DFT results

orthorhombic Ga2GeO5 (Pnnm, #58)
functional: HSE06
calculated lowest direct bandgap: 4.48 eV
calculated E_g (with SOC): 4.48 eV

cubic LiScNiSn (F-43m, #216)
functional: HSE06
calculated lowest direct bandgap: 1.13 eV
calculated E_g (with SOC): 0.61 eV
calculated smallest direct gap including spin–orbit coupling (SOC): 1.10 eV

trigonal KNaOsCl6 (P312, #149)
functional: HSE06
calculated lowest direct bandgap: 1.64 eV

orthorhombic Sn3O4 (Pbam, #55)
functional: HSE06
calculated lowest direct bandgap: 1.82 eV
calculated E_g (with SOC): 1.78 eV
calculated smallest direct gap including spin–orbit coupling (SOC): 1.82 eV
lab value: Sn3O4 (phase not stated): optical gap = 2.62 eV (hydrothermally grown microspheres)

triclinic ReTe2 (P-1, #2)
functional: GW (G₀W₀@r2SCAN)
calculated lowest direct bandgap: 1.20 eV
Z factor at the valence band edge: 0.77
QP weight at the CBM: 0.76
calculated E_g (with SOC): 0.91 eV
calculated smallest direct gap including spin–orbit coupling (SOC): 1.13 eV

Tl2HgVCl6 (I4/m)
functional: HSE06
calculated lowest direct bandgap: 1.90 eV
calculated E_g (with SOC): 1.82 eV

Na3LiMo2O8·6H2O (R3c)
functional: HSE06
calculated lowest direct bandgap: 6.26 eV
calculated E_g (with SOC): 6.25 eV

Ca2AgTaO6 (P21/m)
functional: HSE06
calculated lowest direct bandgap: 1.87 eV
calculated E_g (with SOC): 1.67 eV
calculated smallest direct gap including spin–orbit coupling (SOC): 1.87 eV

orthorhombic Cs2As3 (Fmmm, #69)
functional: HSE06
calculated lowest direct bandgap: 1.00 eV
calculated E_g (with SOC): 0.91 eV

monoclinic NaZn3F7 (C2/c, #15)
functional: HSE06
calculated lowest direct bandgap: 5.31 eV
calculated E_g (with SOC): 5.30 eV

triclinic C13H16FN5O2S2 (P-1, #2)
functional: HSE06
calculated lowest direct bandgap: 4.15 eV
calculated E_g (with SOC): 4.15 eV

triclinic Cu2Se3O6 (P-1, #2)
functional: HSE06
calculated lowest direct bandgap: 0.71 eV

FeSe2 (Pa-3)
functional: HSE06
calculated lowest direct bandgap: 1.58 eV
calculated E_g (with SOC): 1.57 eV
lab value: FeSe2 (orthorhombic, Pnnm): band gap = 1.0 eV

monoclinic Tl3YU2Te6 (C2/m, #12)
functional: HSE06
calculated lowest direct bandgap: 1.41 eV

WMoTe2Se2 (P-3m1)
functional: HSE06
calculated lowest direct bandgap: 1.03 eV
calculated E_g (with SOC): 0.88 eV
calculated smallest direct gap including spin–orbit coupling (SOC): 0.88 eV

monoclinic DyMoO4F (P21/c, #14)
functional: HSE06
remark: 4f levels left out
calculated lowest direct bandgap: 5.39 eV